According to ωB97M-V//ωB97X-D3(BJ), gaseous RuCl3Br (name: bromotrichlororuthenium) (remark: a ground state's spin is unsure) has a change in the cation's energy on relaxing from the neutral's geometry of -0.07 eV and a change in the anion's energy on relaxing from the neutral's geometry of -1.11 eV.
According to HSE06 on r²SCAN+rVV10 geometries, an unsupported 7-cation-layer Hf₀.₅Zr₀.₅O₂ (010) slab cleaved from the monoclinic P21/c phase (Hf planes alternating with Zr planes, no capping or adsorbates) (remark: not checked against measurements) has a surface energy (mean of both faces) of 1.39 J/m2, an energy relative to the bulk monoclinic (P21/c) phase of 328.8 meV per cation and a magnitude of the difference between its faces' vacuum levels of 0.03 eV.
At the r²SCAN+rVV10 level, the reaction Si-N + CH3OH → Si-OCH3 + H-N of one molecule with one Si-N bond in hydrogenated amorphous silicon nitride (SiN:H) with 20% H (modelled as Si44N62H26) (at one 1.79 Å bond picked for a low transition state, with the attacked Si bonded to 1 H and 3 N, and the leaving N to 1 H and 2 Si at angles of 119° and 126° to the bond) (remark: barely checked against measurements; the glass is a bond-switching model; probably about 0.2 eV too low, to judge by coupled cluster on molecules; includes a lasting rearrangement of the glass) shows a transition-state energy (relative to the free gas and the empty glass) of 0.08 eV.
According to scalar-relativistic ωB97M-V, an isolated pair of neutral Pd and Hg atoms (lowest electronic state found, head-on collision, by centre-of-mass energy) (remark: not checked against measurements) has a distance of closest approach (at 1000 eV) of 0.750 Å and a distance of closest approach (at 3000 eV) of 0.551 Å.
At the B2GP-PLYP-D3(BJ)//ωB97X-D3(BJ) level, the gas-phase ion-pair formation e⁻ + Ti(NMe2)(OH) → Ti(OH)⁺ + NMe2⁻ + e⁻ (remark: not checked against measurements) shows a thermochemical threshold energy at 0 K of 9.66 eV.
At the r²SCAN+rVV10//rev-vdW-DF2 level, CH₃C(C)CH₃ on Si-terminated Mo₅Si₃(110) (remark: the same calculation in rev-vdW-DF2 missed its lab check) shows a formation energy (against CH4(g) and H2(g)) of 3.23 eV.
At the r²SCAN with semicore states level, an O atom (bonded to 2 In and 2 Zn at 1.96 to 2.20 Å) in amorphous In-Ga-Zn oxide (In:Ga:Zn = 2:2:1) (defect-free, quenched sample 6) (remark: such values missed their lab check; a learned potential made the glass) shows a quadrupole coupling C_Q of ¹⁷O of 2.00 MHz.
At the DFT (r2SCAN) level, an O atom (bonded to 1 In, 2 Ga and 1 Zn; to 2 Ga and 1 Zn without the defect; 3.83 Å from the defect) at an O vacancy holding one H (charge -1; as H on metal; the missing O was bonded to 2 In, 1 Ga and 1 Zn; nearest metals In at 1.3 Å, In at 2.1 Å, Ga at 2.3 Å, Zn at 2.7 Å and Ga at 3.4 Å) in a-InGaZnO₄ obtained at a quenching rate of 3 K ps⁻¹ (remark: not checked against measurements; a learned potential made the glass; metals trap two of the electrons, and in HSE06 such forms are almost never as stable as charge +1; without the cell's charged background, about 0.2 eV higher per unit of positive charge; with the core hole its sign may differ) shows an initial-state O 1s binding-energy shift (relative to its element's mean in the defect-free film) of 0.71 eV and an initial-state O 1s binding-energy shift (relative to the same atom without the defect) of 0.56 eV.